DFT results

a mean-field microkinetic model on RPBE//rev-vdW-DF2 (worse than guessing on published processes) predicts that thermal ALD of Mo on Mo(321) from Mo(CH2CHCH2)Cp(CO)2, then H2 (doses: 10 Pa for 2 s then 100 Pa for 10 s, with 5 s purges) (remark: this model missed its lab check; every site acts as a step edge in the model; the precursor already loosens a ligand as it lands; the model has no sink for the precursor's carbon, so any that stays limits growth; saturation is unsure, as dense layers rebuild the surface; no growth of Mo, with solid C favoured; that may be false, as this functional puts deposition too far uphill) has a net Mo GPC at 200 °C of 0.00 atoms/nm². rev-vdW-DF2//r²SCAN+rVV10 predicts that octafluorocyclobutane adsorbed on bare monoclinic ZrO2(-111) (molecularly adsorbed at 0.75 per nm²) (remark: not checked against measurements) has an electronic adsorption energy ΔE_ads, exothermic negative of -0.42 eV.